DFT results

- bare Mo(110) surface, reaction Mo(CO)6 → Mo(CO)5* + CO* at a full inhibitor layer of butanoic acid (bound by nPrCOOH → C4H7O* + O* + ½ H2; 3.9 per nm²), simulation cell cross-section 1.54 nm²: r2SCAN+rVV10 (remark: an unconfirmed saddle; the inhibitors move aside, over an unknown barrier) shorter forming-or-breaking Mo-C distance at the TS 2.28 Å, longer of the two reacting Mo-C distances at the TS 2.78 Å
- bare W(110), reaction Mo(CO)6 → Mo(CO)5* + CO* at a full inhibitor layer of trimethylamine (bound by NMe3 → C3H8N* + ½ H2; 3.4 per nm²), 1.48 nm² cell: r2SCAN+rVV10 (remark: other bonds change too; the inhibitors move aside, over an unknown barrier) interatomic distance between the reacting molybdenum and carbon atoms at the transition state 2.63 Å, interatomic distance between the reacting molybdenum and tungsten atoms at the transition state 2.77 Å, interatomic distance between the reacting carbon and tungsten atoms at the transition state 2.20 Å